| Compound | System | Theory | Remark | Quadrupole coupling C_Q of ¹⁷O [MHz] |
|---|---|---|---|---|
| a-InGaZnO4 | O atom (bonded to 2 In and 1 Ga; 2.85 Å from the defect) at an O vacancy holding one H (charge +1; as H on metal; the missing O was bonded to 1 In and 3 Ga; nearest metals Ga at 2.0 Å, Ga at 2.3 Å, Ga at 2.4 Å, In at 2.5 Å and Ga at 3.7 Å) | LAK on r2SCAN geometries | such values missed their lab check; a learned potential made the glass | 5.10 |